Y_Hf–V_O defect pair at a 90° head-to-tail domain wall on the (011) plane of ferroelectric Hf0.5Zr0.5O2 (Pca21), a twin that exchanges b and c, by the operation (a,c,b), cations ordered in planes that alternate along a, charge +1, defect at (0, 0, 0) and (0.25, -0.25, -0.25) of the non-polar parent's cell, 3-fold O site, one defect per 75 Å² of wall, wall moving with oxygen staying in its cation tetrahedron by PBEsol on r²SCAN+rVV10 geometries (remark: not checked against measurements) → total barrier to moving the same area of domain wall with no defect present 0.068 eV
missing O atom at the (010) 180° domain wall of ferroelectric orthorhombic ZrO2 (space group Pca2₁), 4-coordinate O site, defect at (0.25, 0.25, 0.25) of the nonpolar prototype cell, charge state +2, one per 54 Å² of a Pbca-type wall that reverses the tetragonal pattern, keeps polar-layer registry and moves with O crossing the cation plane by r²SCAN+rVV10 (remark: not checked against measurements) → total barrier to moving the same area of domain wall with no defect present 0.656 eV
wurtzite AlN with Sc on an Al site and O on an N site, paired, at the 180° domain wall on (10-10), zigzag IDB*, defect charge +1 e, positions (0.333, 0.667, 0) and (-0.333, 0.333, 0) in fractions of the non-polar parent unit cell, 1 defect/93 Å² of domain wall, wall constrained to stay flat while moving by HSE06 on r²SCAN+rVV10 geometries (remark: not checked against measurements) → total barrier to moving the same area of domain wall with no defect present 3.071 eV
La in place of Hf paired with a vacancy of O at the head-to-tail 90° domain wall on (011) in polar orthorhombic (Pca21) HfO2, a twin that exchanges b and c, by the operation (a,c,b), charge +1, defect at (0.5, 0, 0.5) and (0.25, -0.25, 0.75) of the non-polar parent's cell, 3-fold O site, one defect per 74 Å² of wall, wall moving with oxygen staying in its cation tetrahedron by r²SCAN+rVV10 (remark: not checked against measurements) → total barrier to moving the same area of domain wall with no defect present 0.069 eV
substitutional Sc atom occupying the Li site at the (11-20) wall between 180° domains in R3c LiNbO3, Y wall, defect charged +2, at (0.25, 0.25, 0.25) of the rhombohedral cell of the unpolarized parent, 82 Å² of wall for each defect by LDA on r²SCAN+rVV10 geometries (remark: not checked against measurements) → total barrier to moving the same area of domain wall with no defect present 0.141 eV
K in place of Pb at the head-to-tail 90° domain wall on (101) in tetragonal PbTiO3, charge -1, defect at (0, 0, 0) of the non-polar parent's cell, one defect per 89 Å² of wall by r²SCAN+rVV10 (remark: not checked against measurements; a lower bound) → total barrier to moving the same area of domain wall with no defect present 0.043 eV
substitutional Sr_Hf defect at the (100) 180° domain wall of Pca2_1 Hf0.5Zr0.5O2, with the tetragonal pattern reversed and the polar layers in register, cations ordered in planes that alternate along c, charge -2, defect at (0, 0, 0) of the non-polar parent's cell, one defect per 51 Å² of wall, wall moving with oxygen crossing the cation plane by PBEsol on r²SCAN+rVV10 geometries (remark: not checked against measurements) → total barrier to moving the same area of domain wall with no defect present 0.116 eV
Ca_Al at the 180° (10-10) domain wall in wurtzite AlN, zigzag inversion domain boundary (IDB*), charge state q = -1, one defect per 185 Å² of wall, planar wall motion by PBEsol on r²SCAN+rVV10 geometries (remark: not checked against measurements) → total barrier to moving the same area of domain wall with no defect present 5.594 eV